Simulation summary

Ba2WO5 in Pnma
functional: DFT-HSE06
ε_inf: 3.98
refractive index: 2.00
birefringence Δn: 0.072
electronic zero-frequency reflectivity R(0): 0.110
clamped-ion polarisability: 14.6 Å³ per formula unit